Simulation summary

When the (001) surface of YPd4Cu6Au2 in Immm is calculated with RPBE, the adsorption energy of whole CO2 in RPBE is -0.54 eV.
We ran RPBE on a (010)-oriented Ca₂FeCr₂TiO₈ surface in Pmn2₁ and found that its adsorption energy of whole CO2 in RPBE is -1.71 eV.
We ran RPBE on a (110)-oriented ZnFeCr₄O₈ surface in F-43m and found that its adsorption energy of whole CO2 in RPBE is -0.18 eV.
When a (11-20)-oriented TmMo₆S₈ surface in R-3 is calculated with RPBE, the adsorption energy of whole CO2 in RPBE is -0.09 eV.
When a (010)-oriented KNiO surface in Fmmm is calculated with RPBE, the adsorption energy of whole CO2 in RPBE is -0.80 eV.
When a (112)-oriented Ba₂Pd₃PtTl₂In₂ surface in P-4m2 is calculated with RPBE, the adsorption energy of whole CO2 in RPBE is -0.56 eV.
When a (11-2)-oriented BaCaPd₃PtTl₂In₂ surface in Pm is calculated with RPBE, the adsorption energy of whole CO2 in RPBE is -0.51 eV.